r2SCAN+rVV10 run on hydroxylated (101) face of α-cristobalite SiO2 with 4.9 OH nm⁻² present as single silanols, band of the bend of OH bonded to Si (the higher in wavenumber of 2 such; one mode per cell) at the reacting site before the step Al-O-H* + Hf(NMe2)4 → Al-O-Hf(NMe2)3* + HNMe2 (earlier: AlMe3 monomer binds at O-H and loses Me as CH4, then H2O replaces the grafted group's Me with OH, releasing CH4 (twice)), simulation cell of 1.6 nm² (remark: such values missed their lab check in r2SCAN+rVV10) finished: band position (harmonic approximation) = 1082 cm^-1, harmonic wavenumber after deuteration (H → D) = 801 cm^-1